Simulation summary

SiClN(C(CH3)(NCH3))(CH3) adsorbed on Co/Si-terminated CoSi2(110)
functional: RPBE//rev-vdW-DF2
remark: the same calculation in rev-vdW-DF2 missed its lab check
ΔE_form against gas-phase CH4, NH3, SiH4, HCl and H2: 4.21 eV

sphalerite (ZnS), interstitial hydrogen, charge +1, C3v symmetry, local vibrational mode: the highest of 4 found about its light atoms, mainly a stretch of S-H
functional: r²SCAN
harmonic vibrational frequency: 2646 cm-1
harmonic wavenumber for a supercell of 64 lattice sites with single-k-point sampling: 2655 cm-1
harmonic frequency with the defect's H replaced by D: 1898 cm-1
vibrational frequency in the harmonic approximation with one sulfur-32 atom 1.34 Å from the defect's hydrogen replaced by sulfur-34: 2644 cm-1

amorphous In-Ga-Zn oxide (In:Ga:Zn = 2:1:2), O atom (neighbours In at 2.09 Å (which has 4 O), In at 2.12 Å (5 O), Zn at 2.17 Å (4 O), In at 2.18 Å (5 O); 2.32 Å from the defect) at an O vacancy (charge +2; the missing O was bonded to 2 In, 1 Ga and 1 Zn; nearest metals Ga at 2.1 Å, Zn at 2.4 Å, In at 2.4 Å, In at 2.7 Å and Ga at 3.0 Å), 1 eV broadening, energy scale calibrated to ZnO's measured peak
functional: LAK with a full core hole on r²SCAN geometries
remark: such values missed their lab check; a learned potential made the glass; includes a lasting rearrangement of the glass
O K-edge XANES onset energy at σ = 0.25 Mb: 531.66 eV
O K-edge XAS centroid (528–548 eV): 538.29 eV
O K-edge XAS peak position (1st of 3 peaks): 532.8 eV
absorption peak position E_peak at the O K edge (peak 2 of 3): 537.4 eV
energy of the 3rd of 3 absorption maxima at the oxygen K edge: 542.6 eV

amorphous 1:2:1 indium-gallium-zinc oxide, Ga atom (bonded to 4 O at 1.81 to 1.94 Å), defect-free, melt-quenched sample 5
functional: r²SCAN with semicore states
remark: such values missed their lab check; a learned potential made the glass
C_Q(⁷¹Ga): 27.1 MHz

NH2-terminated α-cristobalite SiO2(101) (4.9 NH2/nm²), band of the Si-N stretch of NH2 bonded to Si (mixed with the motion of the slab's own bonds; 7 modes per cell) at the reacting site before the step N-H* + HfCl4 → N-HfCl3* + HCl, A_cell = 1.6 nm²
functional: PBEsol
remark: one of several forms of this termination
average interatomic distance in the bonds that stretch: 1.717 angstrom

polar orthorhombic (Pca21) Hf0.5Zr0.5O2 with Y on 12.5% of the cation sites and F on 6.25% of the anion sites, stress-free, one quasi-random Hf14Zr14Y4O60F4 cell
functional: r²SCAN+rVV10
theoretical density: 7.808 g/cm3
ω_eff of the polar phonons: 302 cm-1

wurtzite AlN, zinc atom occupying an aluminum lattice site complexed with a hafnium atom occupying an aluminum lattice site, charge +1, spin 1/2, about Cs symmetry, nucleus: Al with 4 N at 1.87 to 1.90 Å, 1.9 Å from the atom with the most spin, mean of 2 alike
functional: DD-PBE0 on HSE06 geometries
²⁷Al CQ: 4.94 MHz
spin-up minus spin-down electron count in the atom's Voronoi cell: -0.003 electrons

single-layer TiOBr2 with the NbOI2-type structure, paraelectric reference structure, own optimized lattice constants
functional: r²SCAN+rVV10
remark: not checked against measurements
energy relative to the polar phase: 94.45 meV per 8-atom cell

surface dissociation step H2(ad) → 2 H(ad) on molybdenum(321) with a pre-existing oxygen coverage of 10.8 atoms per nm², lateral cell area: 1.11 nm²
functional: optB88-vdW//rev-vdW-DF2
remark: not checked against measurements
ΔEr (each adsorbed species calculated separately): -1.03 eV

TiB2 in P6/mmm, #191, AlB2 prototype, fully relaxed shear in the (0001)[2-1-10] slip system
functional: r²SCAN
energy increase ΔE relative to the unsheared crystal at 21% shear strain: 270.5 meV per atom
energy increase ΔE relative to the unsheared crystal at 24.5% shear strain: 351.7 meV per atom
energy increase ΔE relative to the unsheared crystal at 28% shear strain: 436.8 meV per atom
energy increase ΔE relative to the unsheared crystal at 31.5% shear strain: 522.8 meV per atom
energy increase ΔE relative to the unsheared crystal at 35% shear strain: 607.5 meV per atom
energy increase ΔE relative to the unsheared crystal at 38.5% shear strain: 689.5 meV per atom

Ge(100) 2×1 with both atoms of every dimer bearing one Cl, etch step (*Ge)GeCl3 + Br(g) → *Ge• + GeBrCl3(g) (Br• breaking the last Ge-Ge back bond; once the site has reacted with 2 Cl2), A = 1.28 nm² per surface cell
functional: HSE06-D3(BJ)//r²SCAN+rVV10
remark: this method missed its lab check on barriers; includes the strain of a crowded layer; semilocal DFT tends to lower or remove radicals' barriers
intrinsic activation energy (relative to the adsorbed reactant): 0.56 eV
Ea,rev (from the adsorbed products): 3.28 eV

the aqueous oxidation of the Si-H bond of Si-H at a corner of a ten-atom cage cut from silicon and capped with H, as on a (111) face (a cluster model of silicon) by H2O2 with HF, 3 further explicit waters, etchant at 1 mol/L, its parts already together, one-step oxidation
functional: ωB97M-V/SMD//B3LYP-D4
remark: this method missed its lab check
electronic energy of the reactant complex relative to the isolated reactants: -24.9 kJ/mol
electronic energy of the transition state relative to the separated reactants (Si-O forms, H-O forms, Si-H breaks, O-O breaks and 4 H transfers): 96.3 kJ/mol
electronic energy of the product complex relative to the isolated reactants: -440.3 kJ/mol